AsSe2 (space group C2/m, no. 12)
functional: rVV10
lowest zone-center optical phonon frequency (negative if imaginary): -69.51 cm-1

ordered YCuTe0.5S1.5 (space group Cm, no. 8)
functional: DFT-PBEsol
average distance between each S atom and its closest neighbour: 2.325 Å
average distance between each Te atom and its closest neighbour: 2.494 Å

GaBP2 (space group P3m1, no. 156), +2% uniaxial strain along [1-100]
functional: M06-SX
calculated min. direct gap: 1.673 eV

ordered Hf0.5Zr0.5RuSb (space group P-4m2, no. 115)
functional: DFT-HSE06
lowest zone-center optical phonon frequency (negative if imaginary): 78.97 cm-1

Cu2MnI4 (copper manganese iodide) (space group I-42m, no. 121), on the lattice of Cu2CoI4
functional: PBEsol+DMFT
largest paramagnetic-state d-shell local moment at long times: 4.841 Bohr magnetons
largest instantaneous d-electron local moment: 4.858 Bohr magnetons

Nb-Ti-Mo compound NbTiMo2 (space group Imm2, no. 44)
functional: DFT-PBEsol
V/N: 16 Å³ per atom

Fe2SiGe (space group P4/mmm)
functional: vdW-DF3-opt1
V/N: 11 Å³ per atom

ScCu2GaO4 (space group P-3m1)
functional: DFT-PBEsol
formation energy from the elements: -1.9 eV/atom

YIrAl4Si2 (yttrium iridium aluminum silicide) (space group P4/mmm, no. 123)
functional: DFT-PBEsol
DOS near EF (about ±0.2 eV): 0.315 states/eV per atom

Ba3FeBi2O9 (barium iron bismuth oxide) (space group P-3m1, no. 164), +4.5% shear strain between [11-20] and [1-100]
functional: PET-OMat-S (machine-learned potential)
total energy per atom referenced to zero strain: 6.231 meV/atom
shear component of the stress tensor: 2.828 GPa

LiO8 (lithium oxide) (space group Cm, no. 8), at 6 GPa
functional: r²SCAN+D3(BJ)
V/N: 9 Å³ per atom

K5H4F (space group R-3m, no. 166)
functional: AM05
formation energy from the elements: -0.8 eV/atom

Ca2GeSe3 (space group P-3m1, no. 164)
functional: DFT-PBEsol
directionally averaged hole effective mass (harmonic mean): 0.630 m₀
Hill shear modulus: 35.75 GPa
Hill-averaged Young's modulus: 88.37 GPa
elastic constant C11: 99.17 GPa
elastic constant C12: 26.65 GPa

CsAlSbH (space group R3m, no. 160), on the lattice of RbAlSbH
functional: DFT-PBEsol
remark: without LO-TO splitting
top zone-centre optical mode: 1617 cm-1

Zr2Co (space group I4/mcm)
functional: DFT-r2SCAN
DOS near EF (about ±0.2 eV): 1.043 states/eV per atom

K2PbSeTe (space group P21/m, no. 11)
functional: DFT-PBEsol
average electronic part of the relative permittivity: 5.702
directionally averaged long-wavelength refractive index: 2.388

In-Ag-Sn compound InAgSn8 (space group C222, no. 21)
functional: DFT-r2SCAN
V/N: 27 Å³ per atom

Ag-Pd-Ni compound Ag3PdNi (space group P2/m, no. 10)
functional: SevenNet-0 (machine-learned potential)
formation energy from the elements: 0.1 eV/atom

ZrReS4 (zirconium rhenium sulfide) (space group Cm, no. 8)
functional: rVV10
V/N: 20 Å³ per atom

CaZn3O4 (calcium zinc oxide) (space group Pm-3m, no. 221)
functional: PET-OMAD-S (machine-learned potential)
remark: doubtful: the cell and its end members may not have kept one structure
alloy formation enthalpy from the Fm-3m parent compounds CaO and ZnO: 77.88 meV/atom

Ti-Pt-Cu compound Ti4PtCu (space group P4/mmm, no. 123), on the lattice of Ti4PtAg
functional: DFT-r2SCAN
calculated band gap Eg: 0.0 eV

TaNb2Mo (space group Immm)
functional: DFT-r2SCAN
DOS near EF (about ±0.2 eV): 0.911 states/eV per atom
average Fermi velocity: 4.837 10⁵ m/s
Drude ħω_p (rms average over x, y and z): 6.725 eV
direction-averaged ρλ: 6.814 10⁻¹⁶ Ω m²

ordered Ga0.5Al0.5As0.25Sb0.75 (space group P3m1, no. 156)
functional: DFT-PBEsol
remark: doubtful
Tr(κL)/3 at 300 K: 17.69 W/m-K
κL along the c axis at 300 K: 16.29 W/m-K
orientation-averaged phonon thermal conductivity at 300 K for isotopically pure material: 17.95 W/m-K

Te2As2S (space group R-3m, no. 166), at 2 GPa
functional: evGW0@r²SCAN
calculated min. direct gap: 0.683 eV

MgZn6Te7 (magnesium zinc telluride) (space group R3m, no. 160)
functional: DFT-r2SCAN
V/N: 29 Å³ per atom

Al5P2AsSb2 (space group R3m)
functional: DFT-PBEsol
lowest zone-center optical phonon frequency (negative if imaginary): 39.40 cm-1

TiTaNiAu (space group P4mm)
functional: DFT-r2SCAN
ρab (phonon-limited, 300 K): 12.37 micro-ohm cm
phonon resistivity ρph parallel to c at T = 300 K: 27.05 micro-ohm cm
dimensionless electron–phonon coupling λel-ph: 0.244
mean free path of electrons at 300 K: 8.780 nm

Ti4B2PSe (space group P-6m2, no. 187)
functional: MACE-MPA-0 (machine-learned potential)
lowest zone-center optical phonon frequency (negative if imaginary): 119.7 cm-1

Ir2Si (space group I4/mmm), on the lattice of Pt2Si
functional: DFT-HSE06
lowest zone-center optical phonon frequency (negative if imaginary): 107.1 cm-1

Hg3BiClI2 (space group Pm, no. 6)
functional: DFT-r2SCAN
⟨dNN⟩ (Hg site, 4-fold coordination): 2.927 Å

ZrTaAlC (zirconium tantalum aluminum carbide) (space group P-3m1, no. 164)
functional: DFT-r2SCAN
DOS near EF (about ±0.2 eV): 0.322 states/eV per atom
relative energy vs. the P63mc polymorph: 41.32 meV/atom

W-Ag compound WAg3 (space group Pmmm, no. 47)
functional: SG4
V/N: 16 Å³ per atom